Simulation summary

SrSi2 (001) (#213), 8.1 Å thin film / LAK / calculated band gap: 0.0 eV [experiment: bulk SrSi2 (SrSi2 type, P4332): band gap 0.04 eV (thermal gap from carrier density at 180-300 K, Hall carrier density)]
ordered Sc0.5Al0.5N (11-20) (#160), 4.8 Å thin film / vdW-DF-cx / calculated band gap: 1.5 eV
In2SeS (R3m) / PBE0@PBE / calculated band gap: 1.5 eV
Mg2SSe (R-3m) / PBEsol / calculated band gap: 1.9 eV